Calculated properties

TaVW4 in P4/mmm, no. 123, neutral tantalum-on-vanadium antisite (Ta_V), 24-atom host supercell
functional: LAK
density of states within about 0.4 eV of the Fermi energy: 0.476 states/eV per atom

Y9In3O2 in P-3m1, no. 164, cadmium replacing indium (Cd_In) (site 1 of 2), 1/6 substitution
functional: DFT-PBEsol
substitutional energy: 0.57 eV

CdI2-type SiS2 in P-3m1, no. 164, tellurium replacing sulfur (Te_S), 1/48 substitution
functional: optB88-vdW
remark: doubtful: it includes the strain energy of another functional's geometry
substitutional energy: 1.72 eV

Pd4Cu3In2 in C2/m, no. 12
functional: DFT (LDA)
density of states within about 0.2 eV of the Fermi energy: 0.370 states/eV per atom